Computed values

Task: estimate the transition-state theory on HSE06-D3(BJ)//r2SCAN+rVV10 result for the reaction HfCl3* → HfCl2* + Cl* (further dissociation; following HfCl4 → HfCl3* + Cl*; the grafted Hf is bonded to three N of the surface) on bare β-Si3N4(0001) (1.50 nm² cell) (remark: not checked against measurements).
Answer: log₁₀ of the first-order rate constant for barrier crossing at 100 °C, in s⁻¹ 5.4, log₁₀ of the first-order rate constant for barrier crossing at 200 °C, in s⁻¹ 6.9, log₁₀ of the first-order rate constant for barrier crossing at 300 °C, in s⁻¹ 7.9 and log₁₀ of the first-order rate constant for barrier crossing at 400 °C, in s⁻¹ 8.6

Task: estimate the ωB97M-V//ωB97X-D3(BJ) result for gaseous VO(OMe)3 (name: trimethoxooxovanadium) (remark: not checked against measurements).
Answer: VIE 10.00 eV, adiabatic ionization energy 9.51 eV, VEA 0.46 eV, adiabatic electron affinity (AEA) 1.62 eV and VDE (anion) 2.69 eV

Q: What does DFT-r2SCAN give for an In atom (bonded to 6 O at 2.10 to 2.30 Å) (the lower in coupling of 2 such) in In$_{2}$O$_{3}$ with an amorphous structure (quenched sample no. 1, free of defects) (remark: such values missed their lab check, which had only other elements; a learned potential made the glass)?
A: The ¹¹⁵In C_Q is -213 MHz and the asymmetry parameter of the nuclear quadrupole interaction is 0.60.

Task: estimate the HSE06 on r2SCAN geometries result for 4H-SiC (P63mc) with Ge on 2.78% of the C sites (1.3×10²¹ cm⁻³) (periodic array of neutral dopants, site beside 4 Si (quasi-cubic), at the undoped r2SCAN lattice, site symmetry 3m, no spin-orbit coupling) (remark: not checked against measurements; another form is close in energy, and other methods may prefer it).
Answer: number of free carriers per dopant atom in the host bands 0.00 and calculated bandgap from the top of the filled bands to the bottom of the empty bands in the doped cell, on the sampled k-mesh 2.414 eV

Q: What does DFT (LDA) give for Sn-alloyed polar Pca2₁ HfO$_{2}$ with Sn on 12.5% of cation sites (fully relaxed, single Hf$_{28}$Sn$_{4}$O$_{64}$ SQS) (remark: not checked against measurements)?
A: The calculated energy band gap (counting any defect levels) is 3.77 eV.

Q: What does PBEsol (partly with r2SCAN force constants) + T-matrix and Boltzmann transport give for interstitial Ni in BN (boron nitride) [F$\bar{4}$3m, #216] (charge state +2, 2 unpaired electrons, free-carrier scattering neglected, defect concentration 1 × 10²⁰ cm⁻³) (remark: the same calculation in r2SCAN missed its lab check on dopants that give free carriers; the defect's scattering is probably a little low; leaves out scattering by the defect's spin or reorientation; rough, as a distortion around the defect is nearly unstable)?
A: The LTC at 300 K with the defect modelled as massless and altering only the interatomic force constants is 297 W/(m K).

Task: estimate the HSE06 ΔSCF result for an N atom (bonded to 1 Si at 1.84 Å and 3 Ga at 1.97 to 2.06 Å; 2.4 Å from the defect's centre; 0.3 Å into the GaN from the interface at the N face (000-1) of GaN) at interstitial H (charge -1; 2.0 Å into the GaN from the interface at the N face (000-1) of GaN) in a stack of SiO$_{2}$ on polar GaN surfaces (remark: atoms' shifts narrowly missed their lab check; one small model of the interface).
Answer: N 1s core-level shift relative to the same atom in the defect-free structure -1.04 eV

Task: estimate the harmonic transition-state theory on RPBE//rev-vdW-DF2 result for the reaction Mo((CH3)3CN)2(N(CH3)2)2* → Mo((CH3)3CN)(N(CH3)2)2* + (CH3)3CN* on Mo(110) precovered with 4.6 H per nm² (1.75 nm² cell) (remark: may be too fast, as any rise to the separated fragments isn't counted).
Answer: decadic logarithm of the forward rate coefficient in s⁻¹ at 200 °C 10.0, decadic logarithm of the forward rate coefficient in s⁻¹ at 300 °C 10.6, decadic logarithm of the forward rate coefficient in s⁻¹ at 400 °C 11.0 and log10 of the unblocked reaction probability per gas-surface encounter at 300 °C (no blocking by the layer) -10.3

Q: What does scalar-relativistic r2SCAN give for a single gas-phase pair of neutral Be and Pt atoms (lowest state found, positive when the dipole vector (− to +) points toward Pt)?
A: The net electric dipole at a pair distance of 1.6 Å is -0.96 D.

Q: What does DD-RSH-CAM give for a Zr dopant on an Al site in zinc-blende aluminum phosphide (remark: less sure for a partly filled d or f shell; this method missed its lab check)?
A: The (+/0) charge transition level above the VBM is 1.95 eV and the donor ionization energy (+/0) is 0.54 eV.

Q: What does HSE06 on r2SCAN+rVV10 geometries give for a vdW heterobilayer with WSe$_{2}$ as the bottom layer and H-WSTe as the top layer (Te-W-S, Te at the interface) in AbA CbC registry (stacking written from the bottom layer up, anion sites capitalized, lattice mismatch fully accommodated by strain) (remark: not checked against measurements)?
A: The VBM at Γ relative to the vacuum level above is -6.173 eV, the contribution of layer 1 from the bottom to the valence band maximum is 2 %, the contribution of layer 2 from the bottom to the valence band maximum is 98 %, the conduction band minimum at K relative to the top vacuum level is -5.019 eV, the CBM weight on layer 1 from the bottom is 100 % and the CBM weight on layer 2 from the bottom is 0.00 %.

Q: What does r2SCAN+SOC give for YPdZn [Pnma, #62] (r2SCAN-relaxed structure, b < a < c)?
A: The Sharvin conductance per unit area through the (111) plane is 0.553 ×10¹⁵ S/m².

Task: estimate the rev-vdW-DF2 result for RuCl(CO)3 adsorbed on Ru/Si-terminated CsCl-type RuSi(110) (remark: some starts fell apart, so it may be short-lived).
Answer: Ru–Cl bond distance in the adsorbate 2.48 Å

Q: What does r2SCAN ΔSCF on HSE06 geometries give for a Si atom (bonded to 2 O at 1.61 to 1.66 Å, 1 N at 1.74 Å and 1 Si at 2.36 Å; 1.1 Å into the amorphous SiO2 from the interface) in a stack of nitrided SiO$_{2}$ film on the Si(001) substrate (remark: atoms' shifts narrowly missed their lab check; one small model of the interface; the frozen core made Si's shifts 12% too large in test molecules; includes this model's interface dipole)?
A: The ΔE$_{B}$(Si 2p) referenced to the average line position inside the silicon is 2.57 eV.

Task: estimate the DFT-HSE06 result for interstitial O$_{2}$ in amorphous In-Zn-O (In:Zn = 1:5) (at a site beside a void where it rests at charge -1 as a superoxide ion, with O bonded to Zn at 2.11 Å, Zn at 2.12 Å, and O bonded to Zn at 2.22 Å) (remark: a learned potential made the glass; not checked against measurements, and a related check on crystals missed; one site in one model).
Answer: (-/2-) charge transition level below the CBM 0.20 eV

Q: What does rev-vdW-DF2 give for gaseous SiH4 (from the crystal with space group P212121, 4 formula units per primitive cell, hypothetical packing copied from the Ge analogue)?
A: The permanent electric dipole moment (μ) is 0.00 D and the lowest harmonic vibrational frequency is 886 1/cm.

Q: What does LC-ωPBE-D3(BJ)/SMD//B3LYP-D4 give for aqueous Si–Si bond cleavage in Si(SiH$_{3}$)(OH)$_{2}$-SiH$_{3}$ (a cluster model of silicon) by H2O with the assistance of HF (3 extra explicit H2O, [etchant] = 1 M, associative alternative to the lowest pathway found) (remark: this method missed its lab check)?
A: The largest free energy barrier at 25 °C measured from the reactants or any preceding minimum is 116.3 kJ mol⁻¹.

Q: What does r2SCAN + one-dimensional multiphonon theory with HSE06 coupling give for a P dopant on an O site in m-hafnium oxide (O sublattice position coordinated by 3 Hf atoms, mean separation 2.08 Å, total spin magnetization 1 μB (charge state 0), 0 μB (charge state -1)) (remark: one charge is never the lowest (negative U); such values missed their lab check badly, and real capture can be far faster)?
A: The σ$_{n}$ (direct multiphonon, 300 K, q = 0) is 1.1e-18 cm².

Q: What does DFT (LDA) give for polar orthorhombic (Pca21) ZrO2 with Gd on 3.12% of the cation sites, Sc on 3.12% of the cation sites and compensating vacancies on 1.56% of the O sites (stress-free, one quasi-random Zr30GdScO63 cell, single domain, axis 1 the long one and 3 along the polarization as counted from fluorite) (remark: not checked against measurements)?
A: The elastic modulus C44 is 80 GPa, the elastic modulus C55 is 84 GPa and the elastic modulus C66 is 117 GPa.

Task: estimate the DFT-r2SCAN result for a Ga atom (with a share of the trapped electrons; neighbours O at 1.85, 1.90 and 1.93 Å; nearest metal In at 2.91 Å; 3.12 Å from the defect) at an O vacancy holding one H (charge -1; as H on metal; the missing O was bonded to 2 In and 1 Ga; nearest metals In at 1.9 Å, In at 2.5 Å, Ga at 3.1 Å, Ga at 3.7 Å and Ga at 3.8 Å) in InGaZnO$_{4}$ with an amorphous structure (remark: not checked against measurements; a learned potential made the glass; it may ionize in a larger cell; metals trap two of the electrons, and in HSE06 such forms are almost never as stable as charge +1; without the cell's charged background, about 0.2 eV higher per unit of positive charge; with the core hole its sign may differ).
Answer: initial-state Ga 1s binding energy relative to the average for gallium in the defect-free film 0.09 eV and initial-state Ga 1s core-level binding energy shift relative to the same atom in the defect-free structure 0.11 eV

Task: estimate the DFT-r2SCAN result for an O atom (bonded to 1 In, 1 Ga and 1 Zn; 3.57 Å from the defect) at interstitial H (charge -1; as H on metal; nearest metals Zn at 1.7 Å, Zn at 2.1 Å, Ga at 2.5 Å, In at 3.2 Å and Zn at 3.4 Å) in amorphous indium gallium zinc oxide with an atomic ratio of In:Ga:Zn = 1:3:2 (remark: such values missed their lab check; a learned potential made the glass; usually not the lowest form at this charge).
Answer: ¹⁷O QCC (C_Q) 5.05 MHz and asymmetry parameter of the nuclear quadrupole interaction 0.35

Task: estimate the LC-ωPBE-D3(BJ)/SMD//B3LYP-D4 result for acidic Sn–O hydrolysis (cluster: Sn(OH)$_{3}$-OSn(OH)$_{3}$, model for: SnO$_{2}$, etchant: aq. H$_{3}$O⁺) (no further explicit waters, etchant at 1 mol/L, hydrolysis) (remark: this method missed its lab check; the metal has fewer neighbors than in many solids, so may react far more easily than its film; the metal may hold too few waters; with so few waters the separated reactants lie too high, so the etchant seems too reactive; ωB97M-V's barriers on metals are below measured ones; forms with a further bridge, which can be much lower, were left out).
Answer: largest free energy barrier at 25 °C measured from the reactants or any preceding minimum 50.9 kJ mol⁻¹ and log10(k$_{Eyring}$/s⁻¹) per bond at 25 °C with 1 mol/L etchant 3.9

Q: What does RPBE ΔSCF on r2SCAN+rVV10 geometries give for an O atom (in CO; bonded to C, and to Ti of the surface) of reacted CoCp(CO)2 (split into C5H5Co (on Si and Ti), CO (on Ti) and CO (on Si and Ti)) on clean C54 TiSi$_{2}$(001) surface (areal coverage of 0.64 per square nanometer) (remark: not checked against measurements; the thin slab distorts; the surface is metastable, as it has a lower form; other products may be lower)?
A: The core-level O 1s binding-energy shift (relative to O bonded to C in gaseous CoCp(CO)2, after adding the adsorbate-free surface's work function) is -4.61 eV.

Q: What does DFT-HSE06 give for the As-C pair (As$_{Si}$–C$_{Si}$) in α-quartz silica (charge 0, spin 1/2, about C1 symmetry, nucleus: O with 1 C at 1.39 Å and 1 Si at 1.66 Å, 3.94 Å from the atom with the most spin) (remark: this charge is never the stable one)?
A: The atomic p spin population ρ$_{p}$ (PAW sphere) is 0.030 electrons.